ordered InTe0.4Se0.4S0.2 in R3m, P atom occupying a S lattice site, 1 of 4 replaced by LDA (remark: doubtful: it includes the strain energy of another functional's geometry) -> ΔE_sub 0.7 eV
delta-lithium metaaluminate, Zn atom occupying an Al lattice site, 1 of 10 replaced by PBEsol -> ΔE_sub 6.1 eV
Ca2Bi2Se5 in P-3m1 by DD-RSH-CAM -> calculated largest Eg near the Fermi energy 1.565 eV, calculated HOMO-LUMO gap 1.565 eV
RhPt3 in Pm-3m, (111) surface, 9.0 Å film by v2-sregTM -> work function Φ 5.6 eV
BaFeP in P4/nmm, neutral Ba vacancy, supercell of 24 atoms by HSE06 -> average DOS within approximately ±0.4 eV of the Fermi level 0.515 states/eV per atom
(10-10) Ga6SbAs5 surface in P31m, 6.1 Å thick film by HSE06@PBE -> calculated energy band gap 1.3 eV
AgPd11Cu4B2 in Pm, far pair by mBEEF (remark: doubtful: the cells may differ in a second way, such as a distortion that only some of them made, so their differences needn't come from the stated change) -> average DOS within approximately ±0.4 eV of the Fermi level 0.429 states/eV per atom
c-trizirconium tetranitride by HSE06 -> calculated largest Eg near the Fermi energy 1.600 eV, calculated HOMO-LUMO gap 1.600 eV; vs expt.: band gap 1.6 eV (cubic Th3P4 type, direct; spectroscopy combined with theory, soft X-ray spectroscopy)
Sc2Zr2BiAs in I4mm by mBEEF -> average DOS within approximately ±0.4 eV of the Fermi level 0.836 states/eV per atom
(101) BaMg surface in P4/mmm, 12.1 Å thick film by r2SCAN -> work function Φ 2.5 eV
ordered In0.75Ga0.25Se0.5S0.5 in Pm, Br atom occupying a Se lattice site (next to 3 In), with 25% bromine by r2SCAN+D3(BJ) -> calculated largest Eg near the Fermi energy 0.918 eV, calculated HOMO-LUMO gap 0.000 eV
Eu2PtCuAl4 in Pm by r2SCAN -> V/N 21 Å3/atom
ordered Ga0.75Al0.25P in C2221, In atom occupying a Ga lattice site (site 1 of 2), 1 of 12 replaced by HSE06 -> calculated largest Eg near the Fermi energy 2.292 eV, calculated HOMO-LUMO gap 2.292 eV
ordered Cd0.25Hg0.25Zn0.5S0.75Se0.25 in Cm by WC (remark: doubtful: it includes the strain energy of another functional's geometry) -> excess enthalpy over a mechanical mixture of Cm Hg2Zn2S3Se and Cm Cd2Zn2S3Se -1.272 meV/atom
(100) BaLaS2F surface in P4/nmm, 6.3 Å thick film by r2SCAN -> E_vac − E_CBM 3.5 eV
(101) CaY2Zn2 surface in P4/mbm, 11.8 Å thick film by r2SCAN -> average DOS within approximately ±0.2 eV of the Fermi level 1.083 states/eV per atom